{"formula": "Sr2Au5Al", "sg": "I4mm", "xc": "r²SCAN", "quadrupole coupling size (Al) [MHz]": 5.50, "highest NQR line (Al) [MHz]": 1.65}
{"formula": "Pd4CuGaP", "sg": "P4/mmm", "xc": "r²SCAN", "volume [Å³ per atom]": 14}
{"formula": "MgRuB", "sg": "Fddd", "xc": "r²SCAN", "quadrupole coupling size (Ru) [MHz]": 96.0, "highest NQR line (Ru) [MHz]": 28.1, "field gradient Vzz (B) [×10²¹ V/m²]": -1.08, "field gradient's asymmetry (B)": 0.85, "quadrupole coupling size (B) [MHz]": 1.06, "highest NQR line (B) [MHz]": 0.593}
{"formula": "Na2TiCl4", "sg": "Pbam", "xc": "HSE06", "calculated least direct gap [eV]": 2.97}
{"formula": "KBi(CO3)2", "sg": "C2/c", "xc": "r²SCAN", "mean Bader basin volume (K) [Å³]": 19.5, "mean Bader basin volume (Bi) [Å³]": 17.5, "mean Bader basin volume (C) [Å³]": 3.2, "mean Bader basin volume (O) [Å³]": 15.9}
{"formula": "Rb2CdUSe4", "sg": "P2/m", "xc": "r²SCAN+rVV10", "distance to the next valence band of its spin [eV]": 0.39}
{"formula": "Hf4CoGe", "sg": "I422", "xc": "r²SCAN", "volume [Å³ per atom]": 19}
{"formula": "RbAgTe", "sg": "Pmma", "xc": "r²SCAN+rVV10", "electrons per atom (filled shells, Te 5p)": 5.0, "band centre from the valence band top (filled shells, Te 5p) [eV]": -1.60}
{"formula": "In7SnBi2", "sg": "P-1", "xc": "r²SCAN+rVV10", "formation energy [eV per atom]": 0.0}
{"formula": "Tb2Mn3Cu9P7", "sg": "P-6", "xc": "r²SCAN", "states at the Fermi level [per eV per atom]": 0.082}
{"formula": "pyrite-type NiAs2", "xc": "r²SCAN", "reflectance (450 nm) [%]": 61, "reflectance (550 nm) [%]": 61, "reflectance (633 nm) [%]": 60, "reflectance (650 nm) [%]": 60}
{"formula": "TiCuP", "sg": "Pnma", "xc": "r²SCAN", "elastic constant (C11) [GPa]": 287, "elastic constant (C12) [GPa]": 116, "elastic constant (C13) [GPa]": 104, "elastic constant (C22) [GPa]": 280, "elastic constant (C23) [GPa]": 120, "elastic constant (C33) [GPa]": 258}